Computed values

formula & space group & functional & calculated energy difference ΔE (absorption onset minus band gap) [eV] & energy at which direct absorption first reaches 10 per micrometre [eV] & direct optical absorption coefficient α at λ = 589 nm [per μm] & theoretical maximum power conversion efficiency of a 0.5 μm thick solar cell from direct absorption [%] \\
\hline
manganese gallium sulfide (MnGa2S4) & Pm, no. 6 & r2SCAN shifted to the HSE06 gap & 0.87 & 3.68 & 0.00 & 9.0 \\
CsIrF6 & P-1 & r2SCAN shifted to the HSE06 gap & 0.00 & 5.11 & 1.4 & 6.1 \\
TlLaTeS & R-3m & r2SCAN shifted to the HSE06 gap + spin-orbit coupling & 0.20 & 2.33 & 3.1 & 22.7 \\
NbOICl2 & C2, no. 5 & r2SCAN+rVV10 shifted to the HSE06 gap & 0.07 & 2.47 & 1.1 & 19.3 \\
GaCrF4 & C2/c & r2SCAN+U shifted to the HSE06 gap & 0.46 & 3.71 & 0.00 & 5.5 \\
AgPd2O3 & P-3m1 & r2SCAN shifted to the HSE06 gap & 0.34 & 1.94 & 21 & 23.7 \\
CdCoSnO4 & Imma, no. 74 & r2SCAN+U shifted to the HSE06 gap & 1.23 & 3.80 & 0.051 & 5.7 \\
KNa2CrO4 & I222 & r2SCAN+U shifted to the HSE06 gap & 0.27 & 4.37 & 0.00 & 2.2 \\
WZ aluminium arsenide & - & r2SCAN shifted to the HSE06 gap & 0.58 & 3.61 & 0.00 & 4.0 \\
BiNiAtO6 & P-31c & r2SCAN+U shifted to the HSE06 gap & 0.19 & 1.54 & 22 & 27.4 \\
MgMo2O5 & Cmcm, no. 63 & r2SCAN+U shifted to the HSE06 gap & 0.12 & 2.24 & 3.3 & 21.2 \\
Rb2CaPaSe4 & P2/m, no. 10 & r2SCAN+rVV10 shifted to the HSE06 gap & 0.26 & 4.44 & 0.00 & 8.8 \\